{"compound": "rutile ZnF2", "space_group": "P42/mnm", "system": "+0.8% biaxial strain in the (001) plane", "method": "DFT-PBE", "strain energy Es [meV per atom]": 0.346, "mean in-plane stress σ∥ (positive = tensile) [GPa]": 0.939}